Simulation summary

rhombohedral Cu$_5$Ru in R32 | DFT (PBEsol) | ρ$_{0λ}$ within the basal plane 11.89 10⁻¹⁶ Ω m² | ρ$_0$ × λ (∥ c) 18.11 10⁻¹⁶ Ω m² | VRH Poisson's ratio 0.361 | aggregate compressional wave velocity V$_P$ 5.221 km/s | isotropic aggregate V$_S$ 2.436 km/s | θ$_D$ from the mean sound velocity 358.6 K
rhombohedral NbAs in R3m, lattice parameters set to ZrAs values | DFT (r2SCAN) | ρ$_{0λ}$ within the basal plane 11.84 10⁻¹⁶ Ω m² | ρ$_0$ × λ (∥ c) 10.53 10⁻¹⁶ Ω m²
hexagonal GaNi$_2$Sb in P$\bar{6}$m2 | DFT (PBEsol) | ρ$_{0λ}$ within the basal plane 6.892 10⁻¹⁶ Ω m² | ρ$_0$ × λ (∥ c) 15.70 10⁻¹⁶ Ω m²
tetragonal SnCuPd$_2$ in P4/mmm | DFT (PBEsol) | ρ$_{0λ}$ within the basal plane 13.44 10⁻¹⁶ Ω m² | ρ$_0$ × λ (∥ c) 7.047 10⁻¹⁶ Ω m²
tetragonal InNi$_3$ in I4/mmm | DFT (r2SCAN) | ρ$_{0λ}$ within the basal plane 11.68 10⁻¹⁶ Ω m² | ρ$_0$ × λ (∥ c) 7.019 10⁻¹⁶ Ω m²
rhombohedral InZr$_2$N in R$\bar{3}$m, lattice parameters set to Ti$_2$InN values | DFT (PBEsol) | ρ$_{0λ}$ within the basal plane 17.43 10⁻¹⁶ Ω m² | ρ$_0$ × λ (∥ c) 17.93 10⁻¹⁶ Ω m²
hcp Zn in P6$_3$/mmc, relaxed from Cmcm | DFT (r2SCAN) | ρ$_{0λ}$ within the basal plane 10.29 10⁻¹⁶ Ω m² | ρ$_0$ × λ (∥ c) 7.657 10⁻¹⁶ Ω m² | ΔE vs. HCP 0.00 meV/atom
fcc Ag, +3% (111) biaxial strain | SCAN+rVV10 | ρ$_{0λ}$ within the basal plane 8.899 10⁻¹⁶ Ω m² | ρ$_0$ × λ (∥ c) 8.419 10⁻¹⁶ Ω m²
tetragonal CuRhTa$_2$ in P4/mmm | DFT (r2SCAN) | ρ$_{0λ}$ within the basal plane 6.070 10⁻¹⁶ Ω m² | ρ$_0$ × λ (∥ c) 8.673 10⁻¹⁶ Ω m²
ZrPd3 in I4/mmm, on the lattice of TaPd3 | DFT (r2SCAN) | ρ$_{0λ}$ within the basal plane 15.37 10⁻¹⁶ Ω m² | ρ$_0$ × λ (∥ c) 17.21 10⁻¹⁶ Ω m²
HfZrCdAg in P4mm | DFT (r2SCAN) | ρ$_{0λ}$ within the basal plane 19.12 10⁻¹⁶ Ω m² | ρ$_0$ × λ (∥ c) 19.26 10⁻¹⁶ Ω m²
hexagonal ZnSi$_3$ in P$\bar{6}$m2 | DFT (r2SCAN) | ρ$_{0λ}$ within the basal plane 4.699 10⁻¹⁶ Ω m² | ρ$_0$ × λ (∥ c) 6.150 10⁻¹⁶ Ω m²
rhombohedral VYN$_2$ in R$\bar{3}$m, lattice parameters set to YTaN$_2$ values | DFT (r2SCAN) | ρ$_{0λ}$ within the basal plane 12.89 10⁻¹⁶ Ω m² | ρ$_0$ × λ (∥ c) 21.97 10⁻¹⁶ Ω m²
trigonal Y$_3$SbTe$_2$ in P$\bar{3}$m1 | DFT (PBEsol) | ρ$_{0λ}$ within the basal plane 14.94 10⁻¹⁶ Ω m² | ρ$_0$ × λ (∥ c) 16.12 10⁻¹⁶ Ω m² | VRH Poisson's ratio 0.296 | aggregate compressional wave velocity V$_P$ 4.167 km/s | isotropic aggregate V$_S$ 2.245 km/s | θ$_D$ from the mean sound velocity 244.8 K
face-centered cubic Ir, +1.6% equibiaxial strain in (111), other strain components zero | DFT (r2SCAN) | ρ$_{0λ}$ within the basal plane 3.772 10⁻¹⁶ Ω m² | ρ$_0$ × λ (∥ c) 3.894 10⁻¹⁶ Ω m² | elastic strain energy 19.91 meV/atom | half-trace of the in-plane stress tensor (compression negative) 13.35 GPa
trigonal Sb$_2$AlAs$_3$ in P$\bar{3}$m1 | DFT (PBEsol) | ρ$_{0λ}$ within the basal plane 12.29 10⁻¹⁶ Ω m² | ρ$_0$ × λ (∥ c) 10.28 10⁻¹⁶ Ω m² | VRH Poisson's ratio 0.313 | aggregate compressional wave velocity V$_P$ 4.466 km/s | isotropic aggregate V$_S$ 2.329 km/s | θ$_D$ from the mean sound velocity 277.0 K
hexagonal InTaS$_2$ in P$\bar{6}$m2, -1.2% [0001] uniaxial strain | DFT (r2SCAN) | ρ$_{0λ}$ within the basal plane 19.08 10⁻¹⁶ Ω m² | ρ$_0$ × λ (∥ c) 39.05 10⁻¹⁶ Ω m² | elastic strain energy 1.275 meV/atom | uniaxial stress (tension positive) -1.707 GPa
rhombohedral CuAg in R$\bar{3}$m | optPBE-vdW | ρ$_{0λ}$ within the basal plane 7.881 10⁻¹⁶ Ω m² | ρ$_0$ × λ (∥ c) 8.156 10⁻¹⁶ Ω m²
Hf2V3Cu in R-3m | DFT (PBEsol) | ρ$_{0λ}$ within the basal plane 9.600 10⁻¹⁶ Ω m² | ρ$_0$ × λ (∥ c) 12.46 10⁻¹⁶ Ω m² | VRH Poisson's ratio 0.313 | aggregate compressional wave velocity V$_P$ 4.967 km/s | isotropic aggregate V$_S$ 2.591 km/s | θ$_D$ from the mean sound velocity 346.9 K
trigonal Rh$_2$Cu in P$\bar{3}$m1, lattice parameters set to IrRh$_2$ values | DFT (PBEsol) | ρ$_{0λ}$ within the basal plane 5.559 10⁻¹⁶ Ω m² | ρ$_0$ × λ (∥ c) 6.891 10⁻¹⁶ Ω m²
LaAu2Ag2 in I4/mmm | DFT (PBEsol) | ρ$_{0λ}$ within the basal plane 18.82 10⁻¹⁶ Ω m² | ρ$_0$ × λ (∥ c) 11.49 10⁻¹⁶ Ω m² | VRH Poisson's ratio 0.393
Hf2NbCN2 in I4mm | DFT (PBEsol) | ρ$_{0λ}$ within the basal plane 6.877 10⁻¹⁶ Ω m² | ρ$_0$ × λ (∥ c) 21.76 10⁻¹⁶ Ω m² | VRH Poisson's ratio 0.241 | aggregate compressional wave velocity V$_P$ 6.605 km/s | isotropic aggregate V$_S$ 3.857 km/s | θ$_D$ from the mean sound velocity 566.4 K
tetragonal Sn$_2$YZn in I4/mmm | DFT (r2SCAN) | ρ$_{0λ}$ within the basal plane 12.88 10⁻¹⁶ Ω m² | ρ$_0$ × λ (∥ c) 16.52 10⁻¹⁶ Ω m²
tetragonal Ga$_2$AgGe in P4/mmm, lattice parameters set to MgGa$_2$Ge values | DFT (r2SCAN) (remark: doubtful: it relaxed to a cell whose proportions differ from the given one's by over 8%) | ρ$_{0λ}$ within the basal plane 8.095 10⁻¹⁶ Ω m² | ρ$_0$ × λ (∥ c) 7.259 10⁻¹⁶ Ω m²